O6 Sc2 W1 (Pbcn)
functional: r2SCANh
magnetic moment: 0.00 μB per atom

Ga12 N14 O2 Zn5 (Pm)
functional: r²SCAN
magnetic moment: 0.00 μB per atom

Ba3 O10 Ru2 (P-1)
functional: r²SCAN
magnetic moment: 0.00 μB per atom

Ba1 Ge1 H1 Rh1 (P4/nmm)
functional: r²SCAN
magnetic moment: 0.00 μB per atom

Bi6 Ge1 I2 Te9 (P-3m1)
functional: r2SCAN+rVV10
magnetic moment: 0.00 μB per atom

nickel digermanide (Fm-3m)
functional: PBEsol
magnetic moment: 0.00 μB per atom

Ba1 Mo4 O8 (P-1)
functional: r²SCAN
magnetic moment: 0.00 μB per atom

Mg2BeB3CN (P3m1)
functional: r²SCAN
magnetic moment: 0.00 μB per atom

Ba2 Ca1 Mo1 O6 (I4/m)
functional: r2SCAN+U
magnetic moment: 0.00 μB per atom

CrCoB3 (Cmcm)
functional: r²SCAN
magnetic moment: 0.00 μB per atom

Ni6 O8 Si1 (Fm-3m)
functional: r²SCAN
magnetic moment: 0.00 μB per atom

Al1 C1 Ca1 (R-3m)
functional: r²SCAN
magnetic moment: 0.00 μB per atom

Hf1 O5 Sc2 (C2/c)
functional: r²SCAN
magnetic moment: 0.00 μB per atom

Mo1 Ti3 Zn1 (I4mm)
functional: r²SCAN
magnetic moment: 0.00 μB per atom

2H-molybdenum(IV) telluride (P63/mmc)
functional: rev-vdW-DF2
magnetic moment: 0.00 μB per atom

F9 O1 V2 (P-1)
functional: r2SCAN+U+rVV10
magnetic moment: 0.00 μB per atom

Sn2SbAs2 (R-3m)
functional: vdW-DF3-opt2
magnetic moment: 0.00 μB per atom

As1 K1 P2 S6 (P1)
functional: r²SCAN
magnetic moment: 0.00 μB per atom

ScC (R-3c)
functional: PBEsol
magnetic moment: 0.00 μB per atom

Ca7 N16 Ti8 Zr1 (P4mm)
functional: r²SCAN
magnetic moment: 0.00 μB per atom

B1 Cu2 N1 (R3m)
functional: r²SCAN
magnetic moment: 0.00 μB per atom

Sr2GaIrAsO3 (P4/nmm)
functional: PBEsol
magnetic moment: 0.00 μB per atom

yttrium hafnate pyrochlore
functional: r²SCAN
magnetic moment: 0.00 μB per atom

Ni3CoO4 (Pm-3m)
functional: r2SCAN+U
magnetic moment: 0.00 μB per atom

Ca1 Ge1 Si1 (P-6m2)
functional: r²SCAN
magnetic moment: 0.00 μB per atom

ordered VI2.5Br0.5 (Pmmn)
functional: r2SCAN+rVV10
remark: the magnetic order is undecided
magnetic moment: 0.50 μB per atom

PbSn2As2 (R-3m)
functional: vdW-DF3-opt2
magnetic moment: 0.00 μB per atom

Ca2 O8 Sn2 Ti1 (C2/m)
functional: r2SCAN+rVV10
magnetic moment: 0.00 μB per atom

Ga1 H1 Y1 (Cmcm)
functional: vdW-DF-cx
magnetic moment: 0.00 μB per atom

chalcopyrite ZnGeSb2
functional: HSE06
magnetic moment: 0.00 μB per atom

Bi1 Li2 S2 Sb1 Se2 (R-3m)
functional: r2SCAN+rVV10
magnetic moment: 0.00 μB per atom

B4 Hf1 Sc1 (Pmma)
functional: r²SCAN
magnetic moment: 0.00 μB per atom